Computed values

With r2SCAN meta-GGA, we obtain for C3 Nb2 Ta1 in R3m, #160 a theoretical density of 9.97 g/cm^3, an energy relative to competing phases of 9 meV per atom, a cohesive energy per atom of 7.94 eV per atom and an electronic density of states at the Fermi level N(EF) of 0.21 per eV per atom.
Calculations on Ag1 Ba1 O3 Zn1 in P2_1/c, #14 with r2SCAN meta-GGA yield a theoretical density of 6.10 g/cm^3, an energy relative to competing phases of 91 meV per atom and a cohesive energy per atom of 4.02 eV per atom.